Computed values

- Ir1 Pt1 Si2 in Pmn21, no. 31: PBEsol density of states N(E) averaged over approximately EF ± 0.2 eV 0.130 states/eV per atom
- Co6 Mo1 W1 in P4/mmm, no. 123: r2SCAN density of states N(E) averaged over approximately EF ± 0.2 eV 0.402 states/eV per atom, spin polarization ratio near the Fermi energy -13.98 %, largest local magnetic moment (spin contribution) 0.477 μB
- In in P6/mmm, no. 191: PBE density of states N(E) averaged over approximately EF ± 0.2 eV 0.589 states/eV per atom, Fermi-surface average of vF 12.80 10⁵ m/s
- C2 Ge3 Si1 in P3m1, no. 156, under 0.5 GPa: LDA density of states N(E) averaged over approximately EF ± 0.2 eV 0.290 states/eV per atom
- Ca2 O6 Re1 Ti1 in Fm-3m, no. 225: PBE density of states N(E) averaged over approximately EF ± 0.2 eV 0.390 states/eV per atom
- RuIrNi in I4mm: LAK density of states N(E) averaged over approximately EF ± 0.2 eV 1.151 states/eV per atom, Fermi-surface average of vF 4.060 10⁵ m/s
- L10 NiFe, biaxially strained by +3% in the (110) plane: PBEsol density of states N(E) averaged over approximately EF ± 0.2 eV 0.656 states/eV per atom, Fermi-surface average of vF 4.436 10⁵ m/s, spin polarization ratio near the Fermi energy -30.07 %, largest local magnetic moment (spin contribution) 2.545 μB, average in-plane stress (σxx + σyy)/2 (tensile > 0) 5.495 GPa; vs experimental value: unstrained Fe0.5Ni0.5 (alloy, Fm-3m): ordered moment = 2.6 μB (for Fe, neutron diffraction and magnetometry)
- TaSe2 in P63/mmc, +1.5% biaxial strain in the (0001) plane, other dimensions held: PBE+D3(BJ) density of states N(E) averaged over approximately EF ± 0.2 eV 0.824 states/eV per atom
- C1 Mo2 N3 Ru2 in P3m1, no. 156, under 4 GPa: r2SCAN density of states N(E) averaged over approximately EF ± 0.2 eV 0.791 states/eV per atom
- Mg1 Se1 Sn1 Te1 in P-6m2, no. 187: LDA density of states N(E) averaged over approximately EF ± 0.2 eV 0.538 states/eV per atom
- Co3 Ge2 Ru1 Si2 in Cm, no. 8, biaxially strained by -3% in the (001) plane: optB86b-vdW density of states N(E) averaged over approximately EF ± 0.2 eV 0.570 states/eV per atom
- ZrN in P63/mmc, started as P63/mmc: LAK density of states N(E) averaged over approximately EF ± 0.2 eV 0.272 states/eV per atom, energy relative to the rock-salt phase 39.32 meV per atom
- L12 HfAl3: r2SCAN density of states N(E) averaged over approximately EF ± 0.2 eV 0.423 states/eV per atom, shear modulus (VRH average) 73.04 GPa, modulus of elasticity (Hill average) 180.9 GPa, elastic tensor component C11 197.0 GPa, elastic tensor component C12 74.25 GPa, elastic tensor component C44 82.02 GPa
- Ni6GaSi in P4/mmm, +2% uniaxial strain along [110], other dimensions held: WC density of states N(E) averaged over approximately EF ± 0.2 eV 0.937 states/eV per atom
- infinite-layer CaFeO2 in P4/mmm, no. 123, lattice parameters set to CaCuO2 values: PBE density of states N(E) averaged over approximately EF ± 0.2 eV 0.433 states/eV per atom, Fermi-surface average of vF 3.653 10⁵ m/s, spin polarization ratio near the Fermi energy -62.36 %, largest local magnetic moment (spin contribution) 2.849 μB
- Cu4 La1 Ni1 in Cmmm, no. 65, biaxially strained by -3% in the (001) plane: RPBE density of states N(E) averaged over approximately EF ± 0.2 eV 0.542 states/eV per atom
- NbPtSSe3 in P3m1, on the lattice of VPtSSe3: PBE density of states N(E) averaged over approximately EF ± 0.2 eV 0.519 states/eV per atom
- Al2 C3 Hf5 in R-3m, no. 166: LAK density of states N(E) averaged over approximately EF ± 0.2 eV 0.254 states/eV per atom
- Se4 Ta1 W1, nanosheet: PBEsol density of states N(E) averaged over approximately EF ± 0.2 eV 0.551 states/eV per atom
- As1 Ga1 Nb2 S4 in P-3m1, no. 164: PBE (remark: doubtful) density of states N(E) averaged over approximately EF ± 0.2 eV 0.385 states/eV per atom
- C1 Nb1 Si1 Ti1 in R3m, no. 160: PBE density of states N(E) averaged over approximately EF ± 0.2 eV 0.614 states/eV per atom, Fermi-surface average of vF 4.071 10⁵ m/s
- Mo1 Se3 Ta1 Te1, nanosheet: r2SCAN density of states N(E) averaged over approximately EF ± 0.2 eV 0.474 states/eV per atom
- nickeline (NiAs) in P63/mmc, no. 194, biaxially strained by +1% in the (10-10) plane: r2SCAN density of states N(E) averaged over approximately EF ± 0.2 eV 0.494 states/eV per atom, Fermi-surface average of vF 5.982 10⁵ m/s, ΔE vs. the undeformed cell 1.773 meV per atom, average in-plane stress (σxx + σyy)/2 (tensile > 0) 1.952 GPa
- Cd1 Hg1 Te2 in P-6m2, no. 187, under 0.5 GPa: RPBE (remark: doubtful) density of states N(E) averaged over approximately EF ± 0.2 eV 0.206 states/eV per atom